First-principles data

Task: estimate the optPBE-vdW result for a germanium-on-arsenic substitution in In$_{2}$Ga$_{2}$N$_{3}$As (No. 156) (1 out of 4).
Answer: electronic density of states near the Fermi level (within about 0.4 eV) 0.103 states/eV per atom

Q: What does PBEsol give for the (1 0 0) surface plane of YTi$_{2}$Ir$_{2}$ (No. 139) (6.3 Å thick)?
A: The electronic density of states near the Fermi level (within about 0.2 eV) is 1.181 states/eV per atom.

Task: estimate the PBEsol result for a gallium-on-zinc substitution in a sheet of ZnIn$_{2}$Se$_{4}$ (1 out of 4) (remark: doubtful).
Answer: E$_{vac}$ − E$_{F}$ 5.34 eV

Q: What does PBEsol give for Co2Sb3 (R-3c)?
A: The K$_{0}$ is 120 GPa.

Q: What does r2SCAN give for the (0 1 0) surface plane of SrPb$_{4}$Se$_{5}$ (No. 71) (6.1 Å thick)?
A: The electron affinity (EA) is 2.83 eV.

Task: estimate the r2SCAN result for an antimony-on-tellurium substitution (site 3 of 3) in Sr$_{2}$GeTe$_{4}$ (No. 40) (1 out of 16).
Answer: cell parameter a 11.02 Å, lattice parameter b 11.32 Å, c-axis length 8.096 Å, mean distance between the dopant and the closest atom 2.615 Å and ΔV/V (per-atom volumes) -0.896 %

Task: estimate the PBEsol result for Y$_{5}$HfP$_{6}$ (No. 12).
Answer: minimum optical phonon frequency ω$_{min}$ at the Γ point (imaginary modes negative) 107.5 cm^-1

Q: What does PBEsol give for Zr substituting for Hf (site 2 of 3) in Hf3TaN4 (Pmm2) (1 in 12)?
A: The energy of substitution is -0.14 eV.

Q: What does MS-B86bl give for Ru$_{3}$Rh$_{2}$Co$_{5}$ (No. 156) (remark: doubtful: it includes the strain energy of another functional's geometry)?
A: The formation energy per atom is 0.13 eV per atom.

Task: estimate the r2SCAN result for Mg substituting for Ta in rock-salt TaC (Fm-3m) (1 in 16) (remark: doubtful).
Answer: energy of substitution 1.54 eV

Q: What does LDA give for the (1 0 0) surface plane of ScTiN (No. 62) (10.6 Å thick) (remark: doubtful: the cells may differ in a second way, such as a distortion that only some of them made, so their differences needn't come from the stated change)?
A: The E$_{vac}$ − E$_{F}$ is 3.42 eV.

Task: estimate the PET-OMat-S (machine-learned potential) result for Sc$_{5}$AgSe$_{4}$S$_{4}$ (No. 44).
Answer: Voigt–Reuss–Hill shear modulus 18.69 GPa, Young's modulus (Voigt–Reuss–Hill average) 50.97 GPa, highest zone-center phonon frequency of the computed cell 338.1 cm^-1, ΔH$_{mix}$ relative to Sc$_{5}$AgS$_{8}$ (F$\bar{4}$3m) and Sc$_{5}$AgSe$_{8}$ (F$\bar{4}$3m) 3.224 meV per atom, ν$_{VRH}$ 0.364 and longitudinal sound velocity v$_{l}$ (polycrystalline) 4.753 km/s